Computed values

Q: What does PBEsol give for Cd$_2$MgSTe$_2$ (P3m1) (remark: without LO-TO splitting)?
A: The top zone-centre optical mode is 284 cm⁻¹.

Q: What does PBEsol give for La4AsTe3 (R-3m) (remark: without LO-TO splitting)?
A: The top zone-centre optical mode is 172 cm⁻¹.

Task: estimate the PET-OMAD-S (machine-learned potential) result for AlY$_6$Sb$_2$ (P$\bar{6}$2m) (remark: without LO-TO splitting).
Answer: top zone-centre optical mode 302 cm⁻¹

Task: estimate the PBEsol result for Ag$_3$CaSr$_2$ (P$\bar{3}$m1) (remark: without LO-TO splitting).
Answer: top zone-centre optical mode 161 cm⁻¹

Task: estimate the PET-OMat-S (machine-learned potential) result for Ni$_6$CoFe$_3$ (P2$_1$/m) (remark: without LO-TO splitting).
Answer: top zone-centre optical mode 286 cm⁻¹

Q: What does PET-OMAD-S (machine-learned potential) give for IrLiCs$_2$Br$_6$ (P$\bar{3}$m1) (remark: without LO-TO splitting)?
A: The top zone-centre optical mode is 277 cm⁻¹.

Q: What does r2SCAN give for Fe$_2$YGeP (I4mm) (remark: without LO-TO splitting)?
A: The top zone-centre optical mode is 421 cm⁻¹.

Q: What does SevenNet-l3i5 (machine-learned potential) give for LaPdMnGe2 (I-4m2) (remark: without LO-TO splitting)?
A: The top zone-centre optical mode is 199 cm⁻¹.

Q: What does PBEsol give for In$_3$La$_5$ (I4/mcm) (remark: without LO-TO splitting)?
A: The top zone-centre optical mode is 139 cm⁻¹.

Q: What does PET-OMAD-S (machine-learned potential) give for AuAsTe (C2/m) (remark: without LO-TO splitting)?
A: The top zone-centre optical mode is 204 cm⁻¹.

Q: What does PBEsol give for PdIn2 (Fddd) (remark: without LO-TO splitting)?
A: The top zone-centre optical mode is 220 cm⁻¹.

Q: What does MACE-MPA-0 (machine-learned potential) give for Cu$_2$Ag$_2$Co (I4/mmm) (remark: without LO-TO splitting)?
A: The top zone-centre optical mode is 203 cm⁻¹.